monoclinic zirconium(IV) oxide, Si_Zr-Mg_Zr pair, charge -2, atom: Mg with 7 O at 2.01 to 2.43 Å and 1 Si at 2.87 Å, part of the defect by r2SCAN meta-GGA => Bader charge of Mg (ground state) 1.70 e
an extra Mg atom in amorphous Ru80P20, relaxed from the largest voids, mean over sites by r2SCAN meta-GGA (remark: a learned potential made the glass) => Bader charge of Mg (at the easiest hop's saddle) 1.60 e, Bader volume of Mg (at the easiest hop's saddle) 5.1 Å³, magnetic moment of Mg (at the easiest hop's saddle) 0 μB, distance from Mg to its nearest atom (at the easiest hop's saddle) 2.47 Å
Mg interstitial in a-Nb2O5, in charge state +2, mean value across supercells by r2SCAN meta-GGA (remark: a learned potential made the glass) => Bader charge of Mg (at the transition state of migration) 1.77 e, net spin moment (at the transition state of migration) 0.0 μB, distance from Mg to its nearest atom (at the transition state of migration) 1.94 Å, strain energy of the glass (at the transition state of migration) 1.92 eV
h-boron nitride, Mg_B-Mg_B pair, at the measured lattice, charge 0, atom: Mg with 5 N at 1.95 to 2.43 Å and 2 B at 2.34 to 2.43 Å, part of the defect by r2SCAN meta-GGA => Bader charge of Mg (ground state) 1.64 e
clean (100)-oriented MgO surface, surface Mg atom (bonded to 4 O, and to F of the adsorbate; level with the adsorbate-free surface's top heavy atom; one of 3 alike) beside reacted XeF2 (split into Xe (with no bond to the surface) and 2 × F (on Mg)), at a coverage of 0.71/nm² by r2SCAN on r2SCAN+rVV10 geometries (remark: other products may be lower) => Bader charge of Mg (ground state) 1.68 e, Bader charge of Mg (with the core hole, counting its charge) 2.26 e, range of the initial-state Mg 2p3/2 shifts over the like atoms (highest less lowest) 0.31 eV